Simulation summary

- ScCrCl6 (P-31c): r2SCAN+U+rVV10 bulk modulus K 19 GPa